DFT results

SiCl adsorbed on Mo(321) by RPBE//rev-vdW-DF2 (remark: the same calculation in rev-vdW-DF2 missed its lab check; some starts fell apart, so it may be short-lived) => formation energy (gas-phase references: SiH4, HCl, H2) -2.33 eV
OSiO on the (211) surface of rhodium by RPBE//rev-vdW-DF2 (remark: the same calculation in rev-vdW-DF2 missed its lab check) => formation energy (gas-phase references: H2O, SiH4, H2) -1.73 eV